DFT results

KHTeOF4 (space group P21), (10-1) surface, ending in half a plane of F over half a plane of F and Te, from the bulk band edges; DFT-HSE06; ionization energy 8.44 eV
pyroxene CaZnGe2O6(11-1) slab, outermost layer Ge, subsurface O, from the bulk band edges; DFT-HSE06; ionization energy 8.01 eV
BaYAgO3 (barium yttrium silver oxide) (space group P21/m), (100) facet, outermost layer Ba, subsurface O, from the bulk band edges; DFT-HSE06; ionization energy 2.35 eV
MnSn4Te5 (manganese tin telluride) (space group I4), (110) facet, outermost layer Te, subsurface Sn, from the bulk band edges; DFT-HSE06; ionization energy 4.25 eV
La2NiO3F2(131) slab (space group Cccm), outermost layer OF, subsurface F, from the bulk band edges; r2SCAN+U; ionization energy 5.35 eV
c-sodium tetraselenophosphate(100) slab, outermost layer 2 Se, subsurface Na3P, from the bulk band edges; DFT-r2SCAN; ionization energy 5.62 eV
Rb2BiMoO4(PO4) (space group Ibca), (101) facet, outermost layer half a layer of O, subsurface O, half a layer of O and Rb, from the bulk band edges; DFT-HSE06; ionization energy 7.31 eV
BiIn3S6 (bismuth indium sulfide) (space group P21/m), (10-1) facet, outermost layer S, subsurface In and S, from the bulk band edges; DFT-HSE06; ionization energy 6.46 eV
hexagonal lanthana(01-11) slab (space group P-3m1), outermost layer O, subsurface La, from the bulk band edges; DFT-r2SCAN; ionization energy 5.26 eV
B2 cesium iodide(100) slab, outermost layer half a layer of I, subsurface Cs, from the bulk band edges; DFT-HSE06; ionization energy 7.41 eV; vs experimental value: CsI (Pm-3m): ionisation energy = 6.45 eV (photoelectric threshold)
SrLaPS(11-20) slab (space group R3m), outermost layer SrLaPS, subsurface SrLaPS, from the bulk band edges; DFT-HSE06; ionization energy 4.31 eV
BaFe2(P2O7)F2(021) slab (space group Pmmn), outermost layer O (out of OF), subsurface 2 O, F (out of OF) and P, from the bulk band edges; r2SCAN+U; ionization energy 6.70 eV
aluminium niobate(011) slab (space group P2/c), outermost layer O, subsurface Al, from the bulk band edges; DFT-HSE06; ionization energy 7.92 eV
C12H12F4O8Zn (space group P-1), (110) surface, ending in H over H3O3, from the bulk band edges; DFT-HSE06; ionization energy 6.82 eV
cobalt pyroborate(01-1) slab (space group P-1), outermost layer O, subsurface Co, from the bulk band edges; DFT-HSE06; ionization energy 6.95 eV
yttrium carbodiimide(010) slab (space group C2/m), outermost layer Y2C3N6, subsurface Y2C3N6, from the bulk band edges; DFT-HSE06; ionization energy 6.01 eV
ScGaO3 (scandium gallium oxide) (space group P63cm), (21-30) facet, outermost layer Ga0.5O (out of ScGaO3), subsurface half a layer of O, ScGa0.5O (out of ScGaO), half a layer of O and ScGaO3, from the bulk band edges; DFT-r2SCAN; ionization energy 6.64 eV
Ba4Zr3TiO12 (space group P4/mmm), (001) surface, ending in BaO over TiO2, from the bulk band edges; DFT-HSE06; ionization energy 4.08 eV
K3BAs2 (space group C2/c), (001) surface, ending in K over As, from the bulk band edges; r2SCAN+rVV10; ionization energy 2.46 eV
La4Zr3O12 (space group P-1), (031) surface, ending in La4Zr3O12 over La4Zr3O12, from the bulk band edges; DFT-HSE06; ionization energy 5.97 eV
AgCd2GaS4 (silver cadmium gallium sulfide) (space group Pmn21), (100) facet, outermost layer S, subsurface 2 Cd, from the bulk band edges; DFT-r2SCAN; ionization energy 6.12 eV
Bi2TeO6(131) slab (space group Cmce), outermost layer 2 O, subsurface 3 O, from the bulk band edges; DFT-r2SCAN; ionization energy 6.92 eV
Rb3Cu2Cl7 (rubidium copper chloride) (space group Ccce), (110) facet, outermost layer Cl (out of RbCl2), subsurface RbCl (out of RbCl2) and Cl, from the bulk band edges; r2SCAN+rVV10; ionization energy 6.35 eV
MgHgSi2As4(001) slab (space group I-4), outermost layer half a layer of As, subsurface HgSi, from the bulk band edges; DFT-r2SCAN; ionization energy 5.38 eV